Simulation summary

| crystal | system | functional | remark | ⁶⁷Zn quadrupole coupling constant (C_Q) [MHz] | asymmetry η_Q of the quadrupole coupling tensor |
|---|---|---|---|---|---|
| low-density a-InGaZnO4 (ρ = 4.75 g/cm³) | Zn atom (bonded to 3 O; 3.25 Å from the defect) at an O vacancy holding one H (charge +1; as H on metal; the missing O was bonded to 2 In and 1 Zn; nearest metals In at 1.7 Å, In at 2.4 Å, Ga at 3.1 Å, Zn at 3.3 Å and In at 3.6 Å) | r2SCAN | such values missed their lab check; a learned potential made the glass | 56.7 | 0.34 |